First-principles data

Fe5Ge (P-3m1), F(i) center; DFT (r2SCAN) (remark: with a doubt in its output); interstitial fluorine binding energy: -0.32 eV
AgScS2 (R3m), (11-20) surface; DFT (r2SCAN); molecular H2 adsorption energy (DFT, r2SCAN): -0.15 eV
Sc2MoO6 (P42/mnm), temperature: 300, carriers: electrons, doping: 19; DFT (r2SCAN); calculated band gap with SOC: 2.91 eV
LaMg2Pd (Cmcm), (100) surface; DFT (r2SCAN); γ_surf: 1.0 J m-2
Cu6InO8 (Fm-3m), (111) surface; DFT (r2SCAN); r²SCAN ΔE_ads(H): -1.47 eV; DFT-r2SCAN CH3 adsorption energy: -0.19 eV; ΔE(H*) − ΔE(CH3*) computed with r2SCAN: -1.28 eV
HgCd5O6 (C2/m), P(i) center; DFT (r2SCAN); relaxation volume Ω_rel of an interstitial phosphorus atom: 48.5 Å3; total magnetic moment of the cell with one extra P atom relative to the pristine cell: 0.00 Bohr magnetons
Zn3Mo2O9 (P21/m); DFT (PBEsol); bulk modulus B_0: 44 GPa
Ta3C2 (P-3m1), (01-17) surface; DFT (r2SCAN); r²SCAN ΔE_ads(H): -1.321 eV